DFT results

Calculations on a neutral Sn-on-Te antisite (next to 2 Mg, 3 Pb and 1 Sn) in MgPb₃Sn₂Te₆ in P1̄ (36-atom cell, μi = μi(pure element)) with r2SCAN+rVV10 (remark: doubtful: it includes the strain energy of another functional's geometry) yield a defect formation enthalpy ΔHf of 2.4 eV.

With GGA-PBEsol, we obtain for Cu substituting for Zn in Mg3Zn2 in C2/m (1 in 12) a ΔE_sub of -0.1 eV.

With HLE17, we obtain for V₄Ru₈GaSi₃ in Pmmm a density of states within about 0.4 eV of the Fermi energy of 0.578 states/eV per atom, an electron spin polarization in an energy window around EF of 66.86 % and a largest atomic spin magnetic moment of 1.745 μB.

Calculations on an Ag-for-Cu substitution in chalcopyrite copper aluminium ditelluride (1 of 8 replaced) with GGA-PBEsol yield a ΔE_sub of 0.1 eV.

With optPBE-vdW, we obtain for a Ta-for-Hf substitution in HfNi₂Si₂ in I4/mmm (1 of 9 replaced) a density of states within about 0.4 eV of the Fermi energy of 0.544 states/eV per atom.

Calculations on a Co-for-Cu substitution in stannite-type CZGeSe (1 of 8 replaced) with vdW-DF2 (remark: doubtful: it includes the strain energy of another functional's geometry) yield a ΔE_sub of 0.2 eV.

Calculations on a (100)-oriented slab of YPd₂Si₂ (about 8 Å thick, with platinum in place of the outermost palladium) with HSEsol yield a computed VBM–CBM gap of 0.0 eV.

With GGA-PBEsol, we obtain for a (010)-oriented surface of Ba₂Bi₂O₂Te₃ in C2/m (4.3 Å thick) a surface energy σ of 0.4 J/m².

With GGA-PBEsol, we obtain for the (100) surface of Au2Sn in I4/mmm (13.0 Å film) a workfunction of 4.6 eV.

Calculations on the (001) surface of Mg8Rh2Au in C2/m (6.2 Å film) with HSE yield a computed VBM–CBM gap of 0.0 eV.

With AM05, we obtain for PtPdSi in Pnma a density of states within about 0.4 eV of the Fermi energy of 0.191 states/eV per atom.

With GGA-PBEsol, we obtain for a neutral Sc interstitial in Sc₂NiIn in P4/mmm (32 atoms per supercell) a density of states within about 0.4 eV of the Fermi energy of 0.701 states/eV per atom.